Pd2AuAl (P4/mmm, #123) was studied in r2SCAN, where its lattice constant a equals 2.921 Å, its lattice constant c equals 7.099 Å, its density equals 11.97 g/cm³ and its mean distance to the nearest neighbour equals 2.651 Å.
Within r2SCAN, VMoNi4 (Pmmn, #59) is found to have a density of states within about 0.4 eV of the Fermi level of 0.741 states/eV per atom.